First-principles data

Compound, Space group, Functional, Remark, Formation energy [eV/atom]
intermetallic AuPd3, I4/mmm, MACE-MPA-0 (machine-learned potential), -, -0.05
CuPt-type InGaAs2, -, PBE+D3(BJ), doubtful: it includes the strain energy of another functional's geometry, -0.21